Computed values

CaMnO3 (P6322) was studied in r2SCAN+U, where its magnetic moment per atom equals 0.00 μB per atom.
Within r2SCAN meta-GGA, TiSc2Na3S6 (C2/m) is found to have a magnetic moment per atom of 0.00 μB per atom.
AgPd6Mn (P4/mmm) was studied in r2SCAN meta-GGA, where its magnetic moment per atom equals 0.00 μB per atom.
Ni5Na3O10 (P-1) was studied in r2SCAN+U, where its magnetic moment per atom equals 0.00 μB per atom.
Within r2SCAN meta-GGA, Cr2Ag2AsS6 (C2/m) is found to have a magnetic moment per atom of 0.00 μB per atom.
PaHgSrCl6 (P-31c) was studied in r2SCAN+rVV10, where its magnetic moment per atom equals 0.11 μB per atom.
RbVCl3 (P63/mmc) was studied in r2SCAN+U+rVV10, where its magnetic moment per atom equals 0.00 μB per atom.
Ni2PbGeO6 (R3) was studied in r2SCAN+U, where its magnetic moment per atom equals 0.00 μB per atom.
Within r2SCAN+rVV10, La5Sb2Te2 (Cmce) is found to have a magnetic moment per atom of 0.11 μB per atom.
VWFe4 (P-3m1) was studied in r2SCAN meta-GGA, where its magnetic moment per atom equals 1.21 μB per atom.
Within r2SCAN meta-GGA, V4CAs2 (Pbam) is found to have a magnetic moment per atom of 0.00 μB per atom.
Fe5Nb (F-43m) was studied in r2SCAN meta-GGA, where its magnetic moment per atom equals 1.93 μB per atom.
manganese mononitride (F-43m) was studied in r2SCAN meta-GGA, where its magnetic moment per atom equals 0.00 μB per atom.
Within r2SCAN+U+rVV10, Co2TlNaCl6 (C2/c) is found to have a magnetic moment per atom of 0.00 μB per atom.
Within r2SCAN+rVV10, C10H14Cu2N4O8 (P-1) is found to have a magnetic moment per atom of 0.01 μB per atom.
Within r2SCAN+rVV10, potassium hexachlorotantalate(IV) (Fm-3m) is found to have a magnetic moment per atom of 0.11 μB per atom.
Zr6MgO12 (R-3) was studied in r2SCAN meta-GGA, where its magnetic moment per atom equals 0.10 μB per atom.
Co4Ti5Mg (P4/mmm) was studied in r2SCAN meta-GGA, where its magnetic moment per atom equals 0.00 μB per atom.
Fe2PaF11 (Ibam) was studied in r2SCAN+U, where its magnetic moment per atom equals 0.00 μB per atom.
lithium chromate(V) (P2_12_12_1) was studied in r2SCAN+U, where its magnetic moment per atom equals 0.12 μB per atom.
CaPu2F7 (R-3m) was studied in r2SCAN meta-GGA, where its magnetic moment per atom equals 1.10 μB per atom.
GaCrTaC (P6_3mc) was studied in r2SCAN meta-GGA, where its magnetic moment per atom equals 0.00 μB per atom.
Within r2SCAN meta-GGA, Ni5As (Cmmm) is found to have a magnetic moment per atom of 0.34 μB per atom.
Within r2SCAN+rVV10, TcH3C2O2Cl2 (P-1) is found to have a magnetic moment per atom of 0.00 μB per atom.
Within r2SCAN+U+rVV10, MnPb2NaBr8 (P2/m) is found to have a magnetic moment per atom of 0.34 μB per atom.
Within r2SCAN meta-GGA, Pd8V2Si (Immm) is found to have a magnetic moment per atom of 0.00 μB per atom.
Ru3Mn8W (P3m1) was studied in r2SCAN meta-GGA, where its magnetic moment per atom equals 0.00 μB per atom.
Np3KO9 (P1) was studied in r2SCAN+U, where its magnetic moment per atom equals 0.00 μB per atom.
Within r2SCAN meta-GGA, Fe3Ge4 (C2/m) is found to have a magnetic moment per atom of 0.00 μB per atom.
Within r2SCAN+U, Mn3CsO6 (C2) is found to have a magnetic moment per atom of 0.00 μB per atom.
Within r2SCAN meta-GGA, GaV3N (Pm-3m) is found to have a magnetic moment per atom of 0.00 μB per atom.
MgNpS3 (P21/m) was studied in r2SCAN meta-GGA, where its magnetic moment per atom equals 0.00 μB per atom.